Computed values

crystal; space group; system; experimental value; method; remark; result
NiAg; No. 187; -; -; r2SCAN; -; mean atomic volume 14 Å^3/atom
HgZnSSe (11-20) surface; No. 156; 4.0-Å-thick slab; -; HSE06; -; computed minimum vertical band gap 3.082 eV
w-BN (11-20) surface; -; 3.8-Å-thick slab; -; HSE03; -; E_vac − E_VBM 6.9 eV
tetragonal rutile VO₂ (100) surface; -; 4.5-Å-thick slab; -; PBE; -; magnetization M 0.3 Bohr magnetons per atom
ordered Sn₀.₂₅Ge₀.₆₂₅Si₀.₁₂₅; No. 160; Bi_Sn defect (next to 4 Ge), Bi doping level: 12.5%; -; r2SCAN; -; "cell parameter a 4.172 Å; c 41.04 Å; doped-site bond distance d_avg, averaged over the 4 nearest neighbours 2.725 Å; relative change in mean atomic volume 1.418 %"
alpha-cristobalite SiO2; P41212; (001) surface, 8.8 Å film; SiO2 (amorphous): electron affinity = 0.9 eV (300 K, approximate); LDA; -; electron affinity (EA) 4.7 eV
lonsdaleite Ge (0001) surface; -; H-terminated 9.9 Å slab; -; HSE03; -; computed bandgap 0.8 eV
ordered SnSe₀.₂₅S₁.₇₅; No. 156; nanosheet, 1-layer; -; optB86b-vdW; doubtful; E_vac − E_VBM 6.6 eV
Ge2SbGaTe5; P3m1; Hg substituting for Sb, 1 in 4; -; PET-MAD-S 1.6 (machine-learned potential); doubtful: it includes the strain energy of another functional's geometry; substitution energy E_sub 0.3 eV
AgI; No. 119; S_I defect, biaxial ε∥ = +3% on (001), doping level 1/16; -; PBE; -; "cell parameter a 4.827 Å; c 6.133 Å; doped-site bond distance d_avg, averaged over the 4 nearest neighbours 2.451 Å; relative change in mean atomic volume -2.864 %"
HfTi₂N₃ (10-10) surface; No. 164; 5.4-Å-thick slab; -; PET-MAD-S 1.6 (machine-learned potential); -; surface energy 2.9 J/m²
Ta3Pb; Pm-3n; Zr substituting for Ta, 1 in 24; -; PET-MAD-S 1.6 (machine-learned potential); -; substitution energy E_sub -0.5 eV